Computed values

At the r2SCAN+rVV10 level, orthorhombic HgSnSe in Cmcm shows a 400–700 nm absorption cross section per volume of a sphere in water in the small-particle limit of 8.1 μm²/μm³ and a 700–1350 nm absorption cross section per volume of a sphere in water in the small-particle limit of 2.0 μm²/μm³.
According to r2SCAN+rVV10, tetragonal Ba4BiP in P4/mmm has a 400–700 nm absorption cross section per volume of a sphere in water in the small-particle limit of 9.6 μm²/μm³ and a 700–1350 nm absorption cross section per volume of a sphere in water in the small-particle limit of 6.0 μm²/μm³.
According to r²SCAN, Ti4GeC3 MAX phase has a 400–700 nm absorption cross section per volume of a sphere in water in the small-particle limit of 13 μm²/μm³ and a 700–1350 nm absorption cross section per volume of a sphere in water in the small-particle limit of 4.7 μm²/μm³.
At the r²SCAN level, orthorhombic Cu7Zn2Al2 in Imm2 shows a 400–700 nm absorption cross section per volume of a sphere in water in the small-particle limit of 19 μm²/μm³ and a 700–1350 nm absorption cross section per volume of a sphere in water in the small-particle limit of 3.8 μm²/μm³.
At the r2SCAN+rVV10 level, tetragonal La4YBi5 in I4/m shows a 400–700 nm absorption cross section per volume of a sphere in water in the small-particle limit of 11 μm²/μm³ and a 700–1350 nm absorption cross section per volume of a sphere in water in the small-particle limit of 4.5 μm²/μm³.
At the r²SCAN level, orthorhombic Y2Pd4Al5 in Fmmm shows a 400–700 nm absorption cross section per volume of a sphere in water in the small-particle limit of 21 μm²/μm³ and a 700–1350 nm absorption cross section per volume of a sphere in water in the small-particle limit of 5.3 μm²/μm³.
According to r²SCAN, tetragonal Sc4IrIn3 in P4/mmm has a 400–700 nm absorption cross section per volume of a sphere in water in the small-particle limit of 15 μm²/μm³ and a 700–1350 nm absorption cross section per volume of a sphere in water in the small-particle limit of 6.6 μm²/μm³.
At the r²SCAN level, BaCuSn2S4 in Cmcm shows a 400–700 nm absorption cross section per volume of a sphere in water in the small-particle limit of 5.6 μm²/μm³ and a 700–1350 nm absorption cross section per volume of a sphere in water in the small-particle limit of 5.9 μm²/μm³.